Hf at the Ta position in Pt2MnTa in P4/mmm (1 in every 8 substituted) was studied in DFT (r2SCAN), where its substitution energy equals -1.11 eV.
S at the Te position (site 1 of 5) in Cd5MgSeTe5 in Pm (1 in every 10 substituted) was studied in r2SCAN+D4+SOC (remark: doubtful: it includes the strain energy of another functional's geometry), where its substitution energy equals -0.50 eV.
Al at the Ge position (next to 5 Ge, 2 Mo and 3 Ti) in Mo2TiGe6 in C222 (1 in every 24 substituted) was studied in vdW-DF2 (remark: doubtful: it includes the strain energy of another functional's geometry), where its substitution energy equals -1.04 eV.
Fe at the Co position (site 2 of 3) in Al4Co5Ge in P4/mmm (1 in every 20 substituted) was studied in MACE-MPA-0 (machine-learned potential), where its substitution energy equals 0.32 eV.
Within vdW-DF-cx, N substituting for O (site 1 of 2) in Ba2SrO3 in Fddd (1 in 12) (remark: doubtful: it includes the strain energy of another functional's geometry) is found to have a substitution energy of 5.16 eV.
Cd at the Sr position in Cu2SrO3 in Cmmm (1 in every 6 substituted) was studied in hybrid DFT (HSE06) (remark: doubtful: it includes the strain energy of another functional's geometry), where its substitution energy equals 4.50 eV.
Bi substituting for Sn in U2Ru2Sn in P4/mbm (1 in 6) was studied in DFT (PBEsol), where its substitution energy equals 0.60 eV.
Li substituting for Si in Ta2Si in I4/mcm (1 in 8) was studied in hybrid DFT (HSE06) (remark: doubtful: it includes the strain energy of another functional's geometry), where its substitution energy equals 2.79 eV.
Ti at the Nb position (next to 4 Nb and 8 Pt) in Pt3RhNb4 in P4/mmm (1 in every 16 substituted) was studied in r2SCAN+SOC (remark: doubtful: it includes the strain energy of another functional's geometry), where its substitution energy equals -0.49 eV.
Ni at the Pt position in L12 Pt3Cr in Pm-3m (1 in every 24 substituted) was studied in DFT (PBEsol), where its substitution energy equals 0.23 eV.
Ge at the Al position (next to 8 Al and 4 Ti) in Al6MoTi in P4/mmm (1 in every 24 substituted) was studied in SCAN (remark: doubtful: it includes the strain energy of another functional's geometry), where its substitution energy equals 0.06 eV.
Within PET-OMat-S (machine-learned potential), Cd substituting for Zn (12-fold site) in Sc2Cu2Zn3 in C2/m (1 in 12) is found to have a substitution energy of 0.39 eV.
Within DFT (LDA), Ge at the Al position (12-fold site) in Al3CoMn2 in P4/mmm (1 in every 12 substituted) (remark: doubtful: it includes the strain energy of another functional's geometry) is found to have a substitution energy of 0.44 eV.
W at the Pt position (site 1 of 2) in AlPt3 in I4/mcm (1 in every 24 substituted) was studied in PET-OMAD-S (machine-learned potential) (remark: doubtful), where its substitution energy equals 1.11 eV.
Within DFT (r2SCAN), Mn at the Cd position in cadmium cyanamide in R-3m (1 in every 13 substituted) is found to have a substitution energy of -1.09 eV.
Within DFT (r2SCAN), Sn at the Cu position in Al3Cu2 in P-3m1 (1 in every 12 substituted) (remark: doubtful) is found to have a substitution energy of 3.11 eV.
Sn at the Ti position in Ti2CaO4 in Cmcm (1 in every 12 substituted) was studied in hybrid DFT (HSE06), where its substitution energy equals 5.69 eV.
Within SOGGA11, Y at the Nb position in AuNb3 in Pm-3n (1 in every 24 substituted) (remark: doubtful: it includes the strain energy of another functional's geometry) is found to have a substitution energy of 0.42 eV.
Ge at the Si position (site 5 of 5) in Ti3Si5C8 in Cm (1 in every 10 substituted) was studied in MACE-MPA-0+D3(BJ) (machine-learned potential), where its substitution energy equals 1.29 eV.
Pd at the Ru position in Al5Rh4Ru in P4/mmm (1 in every 4 substituted) was studied in r2SCAN+D3(BJ)-ATM, where its substitution energy equals -0.40 eV.
Within DFT (r2SCAN), Zr at the Ca position (18-fold site) in Sn2Au9Ca3 in C2/m (1 in every 6 substituted) (remark: doubtful) is found to have a substitution energy of 1.03 eV.
Within DFT (r2SCAN), Ge substituting for Si (9-fold site) in BaRh6Si4 in P-6m2 (1 in 12) is found to have a substitution energy of 0.99 eV.
Within hybrid DFT (HSE06), Fe substituting for Mn in TiMnO4 in I-4m2 (1 in 5) (remark: doubtful: it includes the strain energy of another functional's geometry) is found to have a substitution energy of 1.54 eV.
Within GAM, O substituting for N (site 3 of 6) in In2Al2N3Sb in Pm (1 in 12) (remark: doubtful: it includes the strain energy of another functional's geometry) is found to have a substitution energy of -2.83 eV.
Ca at the Ba position (10-fold site) in Sn5Ba3 in Cmcm (1 in every 12 substituted) was studied in DFT (r2SCAN), where its substitution energy equals 0.80 eV.
Si at the In position (14-fold site) in In3MgCa4 in R-3m (1 in every 12 substituted) was studied in SevenNet-l3i5 (machine-learned potential), where its substitution energy equals 0.37 eV.
I at the S position (site 6 of 8) in zinc sulphide in P3m1 (1 in every 24 substituted) was studied in PBEsol+D3(BJ) (remark: doubtful: it includes the strain energy of another functional's geometry), where its substitution energy equals 2.70 eV.
Ga substituting for Ni in L12 MnNi3 in Pm-3m (1 in 24) was studied in TM (remark: doubtful: it includes the strain energy of another functional's geometry), where its substitution energy equals -0.91 eV.
Pd at the Fe position in FeCo2Si in Fm-3m (1 in every 8 substituted) was studied in SevenNet-0 (machine-learned potential), where its substitution energy equals 1.06 eV.
Within DFT (PBEsol), As at the Si position (site 4 of 4) in ordered Sn0.125Ge0.625Si0.25 in P3m1 (1 in every 12 substituted) is found to have a substitution energy of 0.41 eV.
Within r2SCAN+rVV10, Au at the Mo position (6-fold site) in beta′-molybdenum(VI) oxide (1 in every 8 substituted) (remark: doubtful: it includes the strain energy of another functional's geometry) is found to have a substitution energy of 11.48 eV.
Tl at the Sn position (site 3 of 3) in ordered Sn0.1875Ge0.8125 in Cm (1 in every 6 substituted) was studied in DFT (r2SCAN), where its substitution energy equals 1.01 eV.